Computed values

r²SCAN predicts that Ca2InO3F in P4/nmm has an electrons per atom (filled shells, F 2p) of 5.8 and a band centre from the valence band top (filled shells, F 2p) of -4.12 eV.
r²SCAN predicts that CeRhAl in Pnma has an electrons per atom (filled shells, Ce 5d) of 2.3, a band centre from the Fermi level (filled shells, Ce 5d) of -2.49 eV, an electrons per atom (filled shells, Ce 4f) of 1.1, a band centre from the Fermi level (filled shells, Ce 4f) of -0.67 eV, an electrons per atom (filled shells, Rh 4d) of 8.3 and a band centre from the Fermi level (filled shells, Rh 4d) of -2.78 eV.
r²SCAN gives CaPtAs in P-6m2 an electrons per atom (filled shells, Pt 5d) of 9.2, a band centre from the Fermi level (filled shells, Pt 5d) of -3.27 eV, an electrons per atom (filled shells, As 4s) of 1.7, a band centre from the Fermi level (filled shells, As 4s) of -11.49 eV, an electrons per atom (filled shells, As 4p) of 4.1 and a band centre from the Fermi level (filled shells, As 4p) of -3.43 eV.
r²SCAN gives YAgF4 in I41/amd an electrons per atom (filled shells, Ag 4d) of 10, a band centre from the valence band top (filled shells, Ag 4d) of -0.54 eV, an electrons per atom (filled shells, Y 4d) of 0.9, a band centre from the valence band top (filled shells, Y 4d) of -4.99 eV, an electrons per atom (filled shells, F 2p) of 5.6 and a band centre from the valence band top (filled shells, F 2p) of -4.19 eV.
r2SCAN+rVV10 gives C10H4Br4N2 in Cc an electrons per atom (filled shells, Br 4p) of 5.0 and a band centre from the valence band top (filled shells, Br 4p) of -1.96 eV.
r²SCAN predicts that Zr2CoPdZn in P21/m has an electrons per atom (filled shells, Zr 4d) of 3.1, a band centre from the Fermi level (filled shells, Zr 4d) of -2.25 eV, an electrons per atom (filled shells, Co 3d) of 7.9, a band centre from the Fermi level (filled shells, Co 3d) of -1.84 eV, an electrons per atom (filled shells, Pd 4d) of 9.3 and a band centre from the Fermi level (filled shells, Pd 4d) of -3.89 eV.
r²SCAN predicts that NaLiCO3 in P-62m has an electrons per atom (filled shells, C 2p) of 1.4, a band centre from the valence band top (filled shells, C 2p) of -5.96 eV, an electrons per atom (filled shells, O 2p) of 4.9 and a band centre from the valence band top (filled shells, O 2p) of -3.08 eV.
r²SCAN predicts that tetragonal ZrH2 has an electrons per atom (filled shells, Zr 4d) of 3.2, a band centre from the Fermi level (filled shells, Zr 4d) of -3.29 eV, an electrons per atom (filled shells, H 1s) of 1.1 and a band centre from the Fermi level (filled shells, H 1s) of -6.33 eV.
r2SCAN+rVV10 predicts that hydrochlorothiazide form I (C7H8ClN3O4S2) has an electrons per atom (filled shells, N 2p) of 3.9, a band centre from the valence band top (filled shells, N 2p) of -5.37 eV, an electrons per atom (filled shells, S 3p) of 1.5, a band centre from the valence band top (filled shells, S 3p) of -7.76 eV, an electrons per atom (filled shells, Cl 3p) of 5.0 and a band centre from the valence band top (filled shells, Cl 3p) of -3.42 eV.
r2SCAN+U predicts that Zn2FeTa2O8 in C2/c has an electrons per atom (filled shells, O 2p) of 5.1 and a band centre from the valence band top (filled shells, O 2p) of -4.30 eV.
r2SCAN+rVV10 gives C21H14N2OS in P-1 an electrons per atom (filled shells, N 2p) of 3.5, a band centre from the valence band top (filled shells, N 2p) of -4.16 eV, an electrons per atom (filled shells, S 3p) of 3.7 and a band centre from the valence band top (filled shells, S 3p) of -3.51 eV.
r2SCAN+U gives Rb2BaNp2O7 in I4/mmm an electrons per atom (filled shells, Rb 4p) of 5.9, a band centre from the valence band top (filled shells, Rb 4p) of -10.98 eV, an electrons per atom (filled shells, Ba 5p) of 5.9, a band centre from the valence band top (filled shells, Ba 5p) of -12.35 eV, an electrons per atom (filled shells, Np 6d) of 1.6 and a band centre from the valence band top (filled shells, Np 6d) of -4.17 eV.
r2SCAN+rVV10 gives C8H10FN3O5 in P21 an electrons per atom (filled shells, N 2p) of 3.3, a band centre from the valence band top (filled shells, N 2p) of -5.06 eV, an electrons per atom (filled shells, F 2p) of 5.3 and a band centre from the valence band top (filled shells, F 2p) of -4.82 eV.
r²SCAN gives KAsH2 in Pmmn an electrons per atom (filled shells, K 3p) of 6.0, a band centre from the valence band top (filled shells, K 3p) of -14.24 eV, an electrons per atom (filled shells, As 4s) of 1.6, a band centre from the valence band top (filled shells, As 4s) of -10.20 eV, an electrons per atom (filled shells, As 4p) of 4.0 and a band centre from the valence band top (filled shells, As 4p) of -2.35 eV.
r²SCAN predicts that Tl2Rh2US6 in C2/m has an electrons per atom (filled shells, Tl 6s) of 1.8, a band centre from the valence band top (filled shells, Tl 6s) of -5.57 eV, an electrons per atom (filled shells, Tl 6p) of 0.9, an electrons per atom (filled shells, Rh 4d) of 7.8, a band centre from the valence band top (filled shells, Rh 4d) of -3.19 eV and an electrons per atom (filled shells, U 6d) of 2.5.
r²SCAN gives ordered Ir2ZnSn0.5Ge0.5 in P4/mmm an electrons per atom (filled shells, Sn 5p) of 2.9, a band centre from the Fermi level (filled shells, Sn 5p) of -5.09 eV, an electrons per atom (filled shells, Ge 4s) of 1.4, a band centre from the Fermi level (filled shells, Ge 4s) of -10.46 eV, an electrons per atom (filled shells, Ge 4p) of 2.9 and a band centre from the Fermi level (filled shells, Ge 4p) of -5.47 eV.
r2SCAN+rVV10 predicts that CuHg2GaTe4 in I-4 has an electrons per atom (filled shells, Cu 3d) of 9.8, a band centre from the valence band top (filled shells, Cu 3d) of -2.28 eV, an electrons per atom (filled shells, Hg 5d) of 10, a band centre from the valence band top (filled shells, Hg 5d) of -7.29 eV, an electrons per atom (filled shells, Ga 4s) of 1.2 and a band centre from the valence band top (filled shells, Ga 4s) of -7.55 eV.
r²SCAN gives YIrZn2 in Pnma an electrons per atom (filled shells, Y 4d) of 2.3, a band centre from the Fermi level (filled shells, Y 4d) of -2.76 eV, an electrons per atom (filled shells, Ir 5d) of 8.4, a band centre from the Fermi level (filled shells, Ir 5d) of -2.70 eV, an electrons per atom (filled shells, Zn 3d) of 9.9 and a band centre from the Fermi level (filled shells, Zn 3d) of -7.30 eV.
r²SCAN predicts that TlPaNpO6 in Imma has an electrons per atom (filled shells, Tl 6s) of 1.9, a band centre from the valence band top (filled shells, Tl 6s) of -3.90 eV, an electrons per atom (filled shells, Tl 6p) of 0.3, a band centre from the valence band top (filled shells, Tl 6p) of -2.73 eV, an electrons per atom (filled shells, Pa 6d) of 1.5 and a band centre from the valence band top (filled shells, Pa 6d) of -3.44 eV.
r²SCAN gives PrNiZn in P-62m an electrons per atom (filled shells, Pr 5d) of 2.7, a band centre from the Fermi level (filled shells, Pr 5d) of -2.12 eV, an electrons per atom (filled shells, Ni 3d) of 9.0, a band centre from the Fermi level (filled shells, Ni 3d) of -1.74 eV, an electrons per atom (filled shells, Zn 3d) of 10 and a band centre from the Fermi level (filled shells, Zn 3d) of -7.21 eV.
r²SCAN predicts that TiFe6Ga in Cmmm has an electrons per atom (filled shells, Ga 4p) of 2.9 and a band centre from the Fermi level (filled shells, Ga 4p) of -3.75 eV.
r2SCAN+rVV10 predicts that RbAsTe2 in P1 has an electrons per atom (filled shells, Te 5s) of 1.9, a band centre from the valence band top (filled shells, Te 5s) of -10.62 eV, an electrons per atom (filled shells, Te 5p) of 4.4 and a band centre from the valence band top (filled shells, Te 5p) of -2.09 eV.
r2SCAN+rVV10 predicts that Th2IrBr2 in R-3m has an electrons per atom (filled shells, Th 6d) of 2.5, a band centre from the Fermi level (filled shells, Th 6d) of -3.13 eV, an electrons per atom (filled shells, Th 5f) of 0.6, a band centre from the Fermi level (filled shells, Th 5f) of -2.79 eV, an electrons per atom (filled shells, Ir 5d) of 7.8 and a band centre from the Fermi level (filled shells, Ir 5d) of -3.42 eV.
r²SCAN predicts that RuAl5 in P-62m has an electrons per atom (filled shells, Ru 4d) of 7.6, a band centre from the Fermi level (filled shells, Ru 4d) of -3.22 eV, an electrons per atom (filled shells, Al 3p) of 2.1 and a band centre from the Fermi level (filled shells, Al 3p) of -5.02 eV.